r2SCAN+rVV10 gives NaCuMnTe2 (space group P3m1) an energy of the cheapest swap of two unlike atoms of -0.15 eV.
r2SCAN0 gives BaBe2Si2O7 (space group Pmn21) a theoretical band gap of 9.00 eV.
DFT (r2SCAN) gives Pt as a dilute alloying solute in Ir2B (space group P63/mmc, no. 194) a heat of solution of Pt of 0.12 eV, a heat of solution of Pt at saturation of 0.38 eV and a change of volume by one atom of Pt of 1.1 Å³.
DFT (r2SCAN) predicts that the (112) surface of Gd2Pt (space group Pnma) has a work function of 3.27 eV.
r2SCANh predicts that HfSn15O32 (space group Fmmm, no. 69) has a theoretical band gap of 3.00 eV.
DFT (r2SCAN) gives Zr3TaN2 (space group Cmcm, no. 63) an elongation of the equilibrium shape of 1.02, a flatness of the equilibrium shape of 1, a share of the equilibrium shape on its main form of face of 26 %, a mean surface energy of the equilibrium shape of 2.19 J/m², a formation energy of a 5 nm particle of -0.994 eV per atom and a sphericity of the equilibrium shape of 0.95.
DFT (r2SCAN) predicts that the (101) surface plane of VNiGe (space group Pnma, no. 62) has a surface energy of 2.00 J/m2.
r2SCAN+rVV10 predicts that the (001) surface plane of Hf2SiPTe2 (space group P-4m2, no. 115) has a surface energy of 0.21 J/m2.
DFT (r2SCAN) gives Sr2PaF11 (space group Ibam, no. 72) a formation energy of -3.51 eV/atom.
the study of adsorption in HSE06 (starting from r2SCAN's structures) gives the (001) surface plane of ZnGaSnSb3 (space group Imm2, no. 44) (remark: at this coverage) an adsorption energy of N by HSE06 of 1.86 eV.
hybrid DFT (HSE06) predicts that Sr4V4O11 (space group C2/c, no. 15) has a largest atomic moment of 1.48 μB, a magnetisation of 0.00 T and a lead of parallel spins over the best other order of -5 meV per magnetic atom.
HSE06+D3 predicts that SrSnO2 (space group Pmmn, no. 59) has a formation energy of -2.06 eV/atom.